Computed values

The reaction O-H* + MoO2Cl2 → O-MoO2Cl* + HCl at a full inhibitor layer of 2,2,6,6-tetramethyl-3,5-heptanedione (enol) (bound by Hthd + OH* → C11H19O2* + H2O; 1.4 per nm²), less one molecule per cell, on amorphous SiO2 with 4.1 OH per nm² (1.45 nm² cell) was studied in r2SCAN+rVV10 (remark: one patch of a glass that a learned potential made; the slab has a lower form), where its interatomic distance between the reacting hydrogen and chlorine atoms at the transition state equals 1.49 Å, its interatomic distance between the reacting molybdenum and oxygen atoms at the transition state equals 2.04 Å, its interatomic distance between the reacting oxygen and hydrogen atoms at the transition state equals 1.27 Å and its interatomic distance between the reacting molybdenum and chlorine atoms at the transition state equals 2.78 Å. Within r2SCAN+rVV10, the reaction O-H* + MoCl5 → O-MoCl4* + HCl at a full inhibitor layer of 1,2,4-triazole (bound by triazole + OH* → C2H2N3* + H2O; 2.7 per nm²) on amorphous Al₂O₃ with 7.2×10¹⁴ OH/cm² (1.11 nm² cell) (remark: one patch of a glass that a learned potential made; the slab has a lower form) is found to have an interatomic distance between the reacting hydrogen and chlorine atoms at the transition state of 1.49 Å, an interatomic distance between the reacting molybdenum and oxygen atoms at the transition state of 1.89 Å, an interatomic distance between the reacting oxygen and hydrogen atoms at the transition state of 1.29 Å and an interatomic distance between the reacting molybdenum and chlorine atoms at the transition state of 2.69 Å.